| crystal | case | method | remark | result |
|---|---|---|---|---|
| bare Ru(0001) surface | reaction Mo(cht)(CO)3 → C10H7MoO3* + H* (by C-H scission; Mo(cht)(CO)3 = tricarbonyl(cycloheptatriene)molybdenum), in-plane cell area 1.01 nm² | optB88-vdW//r2SCAN+rVV10 | not checked against measurements; other bonds change too | reaction energy with the products still adsorbed and the surface annealed, referenced to the separated reactants -3.91 eV |
| reaction Ta(N(CH3)2)2(NH3)* → Ta(N(CH3)2)2(NH2)* + H* on N-terminated ε-TaN(10-11) | - | r2SCAN+rVV10//rev-vdW-DF2 | this method puts whole depositions too far uphill | reaction energy with each species adsorbed separately -1.23 eV |
| amorphous SiO2 with 4.1 Si-CH3 per nm² | reaction RuO4 → RuO4 (which only trades O with the surface, and is left with no bond to it), 1.45 nm² cell | optB88-vdW//r2SCAN+rVV10 | not checked against measurements; a product has no bond to the surface, and might desorb; may include the release of crowding strain; one patch of a glass that a learned potential made; other bonds change too; the slab may have a lower form | ΔE_r for forming the adsorbed products from the non-interacting reactants -0.36 eV |
| decomposition of surface-bound BF3 to surface-bound BF2 and fluorine adatom on Mo(111) | - | rev-vdW-DF2 | not checked against measurements | reaction energy with each species adsorbed separately 0.18 eV |
| reaction Mo(N(CH3)2)* + H* → Mo* + HN(CH3)2* on Si-terminated hexagonal MoSi2(10-11) | - | rev-vdW-DF2 | this method puts whole depositions too far uphill | reaction energy with each species adsorbed separately 0.69 eV |
| the reaction CH2CHCH2* + O* → CH2CHCH* + OH* on Ir(211) | - | r2SCAN+rVV10//rev-vdW-DF2 | not checked against measurements | reaction energy with each species adsorbed separately 0.17 eV |
| SiI2N(C(CH3)(NCH(CH3)2))(CH(CH3)2)* → SiIN(C(CH3)(NCH(CH3)2))(CH(CH3)2)* + I* on the Co/Si-terminated CoSi(100) surface | - | r2SCAN+rVV10//rev-vdW-DF2 | not checked against measurements; the slab's lower magnetic state isn't used | reaction energy with each species adsorbed separately -0.69 eV |
| formation of Mo(NH3)Br3* and Br* from Mo(NH3)Br4* on the Mo/N-terminated β-Mo2N(001) slab | - | optB88-vdW//rev-vdW-DF2 | this method puts whole depositions too far uphill | reaction energy with each species adsorbed separately -0.15 eV |
| (2×1)-reconstructed Si(100) carrying one H on every dimer atom | etch step (*Ge)2(*GeH)SiH + F2(g) → (*Ge)(*GeH)SiHF + *GeF (F2 breaking the Si-Ge back bond; Ge in place of three of the site's Si neighbours), 1.18 nm² slab cell | r2SCAN+rVV10 | not checked against measurements | reaction energy referenced to the separated reactants -6.28 eV |
| H/Si0.5Ge0.5(100)-(2×1) (two H per dimer, one on each atom) | reaction Ge-H* + PH3 → Ge-PH2* + H2, in-plane cell area 1.22 nm² | rev-vdW-DF2//r2SCAN+rVV10 | not checked against measurements; one random arrangement of the alloy | ΔE_r for forming the adsorbed products from the non-interacting reactants -0.40 eV; ΔE, separated reactants → separated products -0.36 eV; gaseous product desorption energy 0.04 eV |
| SiI2N(C(CH3)(NCH3))(CH3)_ad → Me-amd_ad + SiI2_ad at the (100) surface of Ni2Si (δ phase, Ni-terminated, b < a < c) | Me-amd: N,N'-dimethylacetamidinate | optB88-vdW//rev-vdW-DF2 | not checked against measurements; a bond is so stretched that an adsorbate may be little more than its pieces | reaction energy with each species adsorbed separately -0.43 eV |
| CHNH* → HCN* + H* on Al/Sc-terminated Al3Sc(111) | - | optB88-vdW//rev-vdW-DF2 | not checked against measurements | reaction energy with each species adsorbed separately 0.08 eV |
| the reaction SiH2* → SiH* + H* on Rh(111) | - | RPBE//rev-vdW-DF2 | not checked against measurements; a bond is so stretched that an adsorbate may be little more than its pieces | reaction energy with each species adsorbed separately -0.61 eV |
| I atom transfer from adsorbed AlBrI3 to the Al-terminated Al3Ti(110) surface, leaving AlBrI2* | - | r2SCAN+rVV10//rev-vdW-DF2 | this method puts whole depositions too far uphill | reaction energy with each species adsorbed separately -1.06 eV |
| reaction Ni(tmeda)Cl* → Ni(tmeda)* + Cl* on Si-terminated NiSi2(111) | tmeda: tetramethylethylenediamine | r2SCAN+rVV10//rev-vdW-DF2 | this method puts whole depositions too far uphill | reaction energy with each species adsorbed separately -0.55 eV |
| the reaction Co(tmeda)* → Co* + tmeda* on Co(0001) | tmeda: tetramethylethylenediamine | RPBE//rev-vdW-DF2 | this method puts whole depositions too far uphill | reaction energy with each species adsorbed separately 1.38 eV |